Crystal  Symmetry  System  Theory  Remark  Result
clean W(110)  -  reaction Hf(OiPr)4 → C12H27HfO4* + H* (by C-H scission; Hf(OiPr)4 = tetraisopropoxohafnium) at a full inhibitor layer of acetic acid (bound by AcOH → C2H3O2* + ½ H2; 7.4 per nm²), less one molecule per cell,, 1.48 nm² cell  r2SCAN+rVV10  not checked against measurements  ETS relative to the separated reactants 1.62 eV; activation barrier relative to the adsorbed state 2.38 eV; inhibitor-induced shift in transition-state energy (inhibited minus uninhibited surface, each at its best site) 4.97 eV; ΔEr for forming the adsorbed products from the non-interacting reactants 1.31 eV
hexagonal SiC  No. 186  Si vacancy at the C core of the basal 90° Shockley partial, 4H polytype, Burgers vector 1/3⟨1-100⟩, line along ⟨11-20⟩, glide plane (0001), core structure: glide set, with the single-period reconstruction, one defect per 12.3 Å of line  HSE06 on r2SCAN geometries  the same calculation in r2SCAN missed its lab check in Si; may include the metastable core's own relaxation; a neighbour fills the vacancy at the core or in the bulk  defect–dislocation interaction energy, attraction counted as positive, Fermi energy 0.51 eV above the valence band edge 3.05 eV; defect–dislocation interaction energy, attraction counted as positive, Fermi energy 2.61 eV above the valence band edge 3.18 eV
hexagonal GaN  -  boron–vacancy defect pair (B_{Ga}–V_{Ga}), net spin 1 μB at charge +2 and 0 μB at charge +1, in a metastable form at charge +1  DD-r2SCAN  the same atoms are lower as another defect; the spin is unsure; may be a broken-symmetry spin state; from an extrapolated curve; such barriers missed their lab check, and real ones can be far lower  classical electron trapping barrier from configuration-coordinate potential energy curves, defect charge +2 before capture 1.93 eV
rutile TiO2 with 1 Sn for Ti in 8 formula units  -  (110) film clamped to the lattice of MoO2, space group Cm, the ideal rutile cell's axes a ≤ b  r2SCAN+rVV10  not checked against measurements; the cell is polar, so this may be a frozen ferroelectric's response; undoped rutile TiO2 comes out much too soft; includes local shifts around the defects  point-charge polarization with formal ionic charges 6.9 μC cm⁻²
gas-phase dissociative ionization e⁻ + ZnH(OMe) → ZnH⁺ + OCH3 + 2 e⁻  -  -  CCSD(T)//ωB97X-D3(BJ)  not checked against measurements  Eth (thermochemical, 0 K) 11.69 eV
low-density amorphous InGaZnO4 (5.53 g/cm³)  -  In atom (bonded to 6 O; 3.09 Å from the defect) at interstitial H (charge -1; as a hydroxyl; nearest metals Zn at 2.6 Å, In at 2.8 Å, Ga at 2.9 Å, Ga at 2.9 Å and In at 3.1 Å)  LAK on r2SCAN geometries  such values missed their lab check, which had only other elements; a learned potential made the glass; it may ionize in a larger cell; metals trap two of the electrons, and in HSE06 such forms are almost never as stable as charge +1  QCC C_Q for In-115 -147 MHz
gaseous Si(NH2)(NMe2)2  -  name: amidobis(dimethylamido)silicon  ωB97X-D3(BJ)  -  zero-point vibrational energy (ZPVE) 5.235 eV
amorphous HfO2 surface with an OH density of 6.7 nm⁻²  -  reaction [C6H6N]* + HfCl4 → Cl* + [C6H6N]HfCl3 at a full inhibitor layer of aniline (bound by aniline + OH* → C6H6N* + H2O; 4.2 per nm²), less one molecule per cell,, 1.19 nm² cell, gas at 10 Pa  transition-state theory on ωB97M-V//r2SCAN+rVV10  not checked against measurements; from a constrained structure, not a true saddle; one patch of a glass that a learned potential made; the products lie above the transition state; with estimated vibrations  log k (base 10, k in s⁻¹) for the surface reaction from the adsorbed state at 250 °C 7.0
amorphous mixed oxide of indium, gallium and zinc in the atomic proportions 1:3:6  -  O atom (bonded to 4 Zn; 3.61 Å from the defect) at interstitial H (charge -1; as H on metal; nearest metals Zn at 1.7 Å, Zn at 1.7 Å, Zn at 2.9 Å, Ga at 3.0 Å and Zn at 3.3 Å)  r²SCAN  such values missed their lab check; a learned potential made the glass; usually not the lowest form at this charge; includes a lasting rearrangement of the glass  ¹⁷O quadrupole coupling C_Q (eQV_zz/h) 2.87 MHz; EFG asymmetry parameter η 0.59
ZrF4(100) in the β phase  -  reaction Zr* + F* + Si(CH3)3(OCH3)(g) → Zr(OCH3)* + SiF(CH3)3(g) at a top Zr atom (originally bonded to 6 F), 1.54 nm² cell  r2SCAN+rVV10  not checked against measurements  reaction energy of ligand uptake -0.59 eV
clean TiN(100) surface  -  Al atom (bonded to 2 C and Cl, and to N of the surface) of intact adsorbed AlMe2Cl, coverage 0.86 per nm²  r2SCAN ΔSCF on r2SCAN+rVV10 geometries  not checked against measurements  Al 2p3/2 core-level shift (CLS) referenced to Al coordinated by 2 C and Cl in the free AlMe2Cl molecule, aligned to the vacuum level by adding the adsorbate-free surface's work function -3.66 eV; initial-state part of the Al 2p3/2 shift (relative to Al bonded to 2 C and Cl in gaseous AlMe2Cl, after adding the adsorbate-free surface's work function) -1.26 eV; final-state (screening) part of the Al 2p3/2 shift (relative to Al bonded to 2 C and Cl in gaseous AlMe2Cl, after adding the adsorbate-free surface's work function) -2.40 eV
otherwise H-covered Ge(110)  -  band of the symmetric C-H stretch of CH3 bonded to Si (one mode per cell) at the reacting site after the step SiH3CH3(g) → SiH2CH3* + H* (at two bonded surface atoms (bare Ge and bare Ge)), 1.4 nm² cell  rev-vdW-DF2  the product may have lower forms  average interatomic distance in the bonds that stretch 1.102 Å